Calculated properties

- CdMgSSe (R3m), under biaxial strain of +1.5% in the (0001) plane: PBEsol (remark: without LO-TO splitting) highest Γ-point phonon frequency 352 cm^-1
- Co3Cu2Ge (Cmmm): MACE-MPA-0 (machine-learned potential) (remark: without LO-TO splitting) highest Γ-point phonon frequency 257 cm^-1
- 1T-vanadium diselenide, under biaxial strain of -1.6% in the (0001) plane: rVV10 (remark: without LO-TO splitting) highest Γ-point phonon frequency 323 cm^-1
- CsBaF3 (R3c): PBEsol (remark: without LO-TO splitting) highest Γ-point phonon frequency 373 cm^-1